HSE06 predicts that WAl₁₂ [Im3̄] (geometry optimized at the r²SCAN level) has a ρ₀λ product (constant mean free path approximation) of 23.9 ×10⁻¹⁶ Ω m². r2SCAN gives IrSn₂ [Fm3̄m] (geometry optimized at the r²SCAN level) a ρ₀λ product (constant mean free path approximation) of 12.0 ×10⁻¹⁶ Ω m². HSE06 gives LaAuAl3 [I4mm] (r2SCAN structure) a product of bulk resistivity and electron mean free path for current along a, with constant mean free path of 22.1 ×10⁻¹⁶ Ω m², a resistivity–mean free path product for transport along c, constant-λ approximation of 24.1 ×10⁻¹⁶ Ω m² and a ρ·λ (constant-MFP model, with ρ taken as 3/Tr σ) of 22.7 ×10⁻¹⁶ Ω m². r2SCAN gives Hf₉Ni₁₁ [I4/m] (geometry optimized at the r²SCAN level) a product of bulk resistivity and electron mean free path for current along a, with constant mean free path of 22.7 ×10⁻¹⁶ Ω m², a resistivity–mean free path product for transport along c, constant-λ approximation of 22.3 ×10⁻¹⁶ Ω m² and a ρ·λ (constant-MFP model, with ρ taken as 3/Tr σ) of 22.6 ×10⁻¹⁶ Ω m². PBEsol predicts that LiPtGa₂ [Fm3̄m] (geometry optimized at the r²SCAN level) has a ρ₀λ product (constant mean free path approximation) of 11.1 ×10⁻¹⁶ Ω m². PBEsol predicts that KCu₂Se₂ [I4/mmm] (geometry optimized at the r²SCAN level) has a product of bulk resistivity and electron mean free path for current along a, with constant mean free path of 17.6 ×10⁻¹⁶ Ω m², a resistivity–mean free path product for transport along c, constant-λ approximation of 93.4 ×10⁻¹⁶ Ω m² and a ρ·λ (constant-MFP model, with ρ taken as 3/Tr σ) of 24.1 ×10⁻¹⁶ Ω m². r2SCAN gives YRuB₂ [Pnma] (r²SCAN meta-GGA geometry, axes labelled c, a, b from longest to shortest) a product of bulk resistivity and electron mean free path for current along a, with constant mean free path of 21.0 ×10⁻¹⁶ Ω m², a product of bulk resistivity and electron mean free path for current along b, with constant mean free path of 19.3 ×10⁻¹⁶ Ω m², a resistivity–mean free path product for transport along c, constant-λ approximation of 23.9 ×10⁻¹⁶ Ω m² and a ρ·λ (constant-MFP model, with ρ taken as 3/Tr σ) of 21.3 ×10⁻¹⁶ Ω m². LAK predicts that cubic Laves phase NbBe₂ (geometry optimized at the r²SCAN level) has a ρ₀λ product (constant mean free path approximation) of 19.0 ×10⁻¹⁶ Ω m². r2SCAN gives Lu₂Zn₁₇ [R3̄m] (geometry optimized at the r²SCAN level) a product of bulk resistivity and electron mean free path for current along a, with constant mean free path of 19.4 ×10⁻¹⁶ Ω m², a resistivity–mean free path product for transport along c, constant-λ approximation of 18.3 ×10⁻¹⁶ Ω m² and a ρ·λ (constant-MFP model, with ρ taken as 3/Tr σ) of 19.0 ×10⁻¹⁶ Ω m². PBEsol predicts that BaPd₂P₄ [I4/mmm] (geometry optimized at the r²SCAN level) has a product of bulk resistivity and electron mean free path for current along a, with constant mean free path of 26.2 ×10⁻¹⁶ Ω m², a resistivity–mean free path product for transport along c, constant-λ approximation of 37.4 ×10⁻¹⁶ Ω m² and a ρ·λ (constant-MFP model, with ρ taken as 3/Tr σ) of 29.1 ×10⁻¹⁶ Ω m². PBEsol predicts that AlB2-type HfB₂ [P6/mmm] (geometry optimized at the r²SCAN level) has a product of bulk resistivity and electron mean free path for current along a, with constant mean free path of 21.3 ×10⁻¹⁶ Ω m², a resistivity–mean free path product for transport along c, constant-λ approximation of 23.8 ×10⁻¹⁶ Ω m² and a ρ·λ (constant-MFP model, with ρ taken as 3/Tr σ) of 22.1 ×10⁻¹⁶ Ω m². LAK predicts that B2 PdIn (remark: not checked against measurements) has a ρ₀λ product (constant mean free path approximation) of 9.12 ×10⁻¹⁶ Ω m². r2SCAN + spin-orbit coupling gives L12 ZrRh3 [Pm-3m] (r2SCAN structure) a ρ₀λ product (constant mean free path approximation) of 7.43 ×10⁻¹⁶ Ω m². LAK gives Cu₂HfIn [Fm3̄m] (geometry optimized at the r²SCAN level) a ρ₀λ product (constant mean free path approximation) of 12.6 ×10⁻¹⁶ Ω m². PBEsol predicts that CrB-type SrSi (r²SCAN geometry, c < a < b setting) has a product of bulk resistivity and electron mean free path for current along a, with constant mean free path of 40.8 ×10⁻¹⁶ Ω m², a product of bulk resistivity and electron mean free path for current along b, with constant mean free path of 69.9 ×10⁻¹⁶ Ω m², a resistivity–mean free path product for transport along c, constant-λ approximation of 23.2 ×10⁻¹⁶ Ω m² and a ρ·λ (constant-MFP model, with ρ taken as 3/Tr σ) of 36.7 ×10⁻¹⁶ Ω m². r2SCAN predicts that Nb₂InC MAX phase (geometry optimized at the r²SCAN level) has a product of bulk resistivity and electron mean free path for current along a, with constant mean free path of 12.7 ×10⁻¹⁶ Ω m², a resistivity–mean free path product for transport along c, constant-λ approximation of 21.5 ×10⁻¹⁶ Ω m² and a ρ·λ (constant-MFP model, with ρ taken as 3/Tr σ) of 14.7 ×10⁻¹⁶ Ω m².